Computed values

rev-vdW-DF2 with HSE06 band edges predicts that Au(Ga) in GaSb (gallium antimonide) (with the pure elements as reservoirs) (remark: an unsure finite-size correction; not checked against measurements) has a defect formation energy at mid-gap of 1.18 eV and a most stable charge state with the Fermi level at midgap of -2 e.
r2SCAN with HSE06 band edges gives Au(i) in α-gallium oxide (with the pure elements as reservoirs) (remark: a lower state may be missing; an unsure finite-size correction; the guest may have taken a host atom's site; not checked against measurements) a defect formation energy at mid-gap of 6.87 eV and a most stable charge state with the Fermi level at midgap of 3 e.